Simulation summary

non-crystalline In–Ga–Zn oxide with [In]:[Ga]:[Zn] = 2:1:3, O atom (neighbours Ga at 1.90 Å (which has 5 O), Zn at 1.99 Å (4 O), Zn at 2.03 Å (4 O), In at 2.61 Å (6 O)), pristine structure from quench run 1
functional: r2SCAN meta-GGA
remark: not checked against measurements; a learned potential made the glass
initial-state O 1s binding-energy shift (relative to its element's mean in the defect-free film): 0.13 eV

acetic acid adsorbed on Si(100)-(2×1), with one F on each dimer atom, coverage 0.85 per nm², reacted: 1 of its O on 1 Si, 1 of its C on 1 Si, inserted into a surface bond, and in the surface 1 Si-Si bond opened
functional: HSE06-D3//r2SCAN+rVV10
remark: not checked against measurements; other products may be lower
reactive adsorption energy from the gas (negative if exothermic): -1.29 eV

Si–N bond cleavage by HF together with H₃O⁺ in the silicon nitride cluster model SiF₃-NH₂ in aqueous solution, 3 additional explicit water molecules, 1 M preassociated etchant, associative pathway
functional: r2SCAN-D4/SMD//B3LYP-D4
remark: this method missed its lab check
Gibbs energy of the reactant complex relative to the separated reactants (25 °C): 32.9 kJ/mol
Gibbs energy of the first transition state relative to the separated reactants (Si-F forms and 2 H transfers, 25 °C): 34.4 kJ/mol
Gibbs energy of the first intermediate relative to the separated reactants (adduct, 25 °C): -54.4 kJ/mol
Gibbs energy of the second transition state relative to the separated reactants (Si-O forms, 25 °C): -51.6 kJ/mol
Gibbs energy of the second intermediate relative to the separated reactants (adduct, 25 °C): -71.1 kJ/mol
Gibbs energy of the third transition state relative to the separated reactants (Si-N breaks and 2 H transfers, 25 °C): 0.5 kJ/mol

beta-Si₃N₄, Y on the Si site, charge +1, spin 1, about Cs symmetry, nucleus: Si with 4 N at 1.70 to 1.78 Å, 1.78 Å from the atom with the most spin
functional: HSE06 hybrid DFT
remark: the isotropic part lacks core polarization
principal ²⁹Si hyperfine value (smallest in size): 19.7 MHz
principal ²⁹Si hyperfine value (middle in size): 21.6 MHz
principal ²⁹Si hyperfine value (largest in size): 22.4 MHz

underdense amorphous InGaZnO₄ of density 5.24 g/cm³, Ga atom (neighbours O at 1.83, 1.86 and 1.96 Å; H at 1.55 Å; nearest metal Ga at 3.06 Å; 1.55 Å from the defect) at an O vacancy holding one H (charge -1; as H on metal; the missing O was bonded to 2 Ga and 1 Zn; nearest metals Ga at 2.0 Å, Ga at 2.2 Å, In at 2.6 Å, Zn at 2.6 Å and Ga at 3.3 Å)
functional: LAK ΔSCF on r2SCAN geometries
remark: not checked against measurements; a learned potential made the glass; it may ionize in a larger cell; metals trap two of the electrons, and in HSE06 such forms are almost never as stable as charge +1; without the cell's charged background, about 0.2 eV higher per unit of positive charge
core-level Ga 2p binding-energy shift (relative to its element's mean in the defect-free film): -0.36 eV

Os (P6₃/mmc), Oᵢ diffusion, parallel to [001], where diffusion is fastest, H₂O and H₂ partial pressures of 1 bar each, dilute-solution approximation, ignoring compound formation
functional: r2SCAN+rVV10 + harmonic transition-state theory on rescaled r2SCAN geometries and vibrations
remark: the same calculation in r2SCAN missed its lab check on diffusivities; reaching this path from the most stable site may cost more
log10 of the permeability in atoms/(m s) (100 °C): -66.1
log10 of the permeability in atoms/(m s) (400 °C): -27.7
log10 of the permeability in atoms/(m s) (800 °C): -9.8

adsorbate-free α-Al₂O₃(0001), ordered monolayer of the alcohol C18H38O (R-OH → RO* + H*, R = octadecyl, H* on a surface anion), 2.56 molecules per square nanometre, with 1 in the computational cell
functional: rev-vdW-DF2
remark: this kind of calculation missed its lab check
monolayer thickness (from the uncoated surface's top atom to the molecules', not counting H): 12.1 Å

baddeleyite (ZrO₂), Ru on the Zr site, total magnetic moment 2 μB for q = +2 and 3 μB for q = +1
functional: HSE06 hybrid DFT
remark: the spin is unsure
mass-weighted displacement ΔQ between the charge states (+2/+1): 4.10 amu^½ Å
largest displacement of an atom between the charge states (+2/+1): 0.48 Å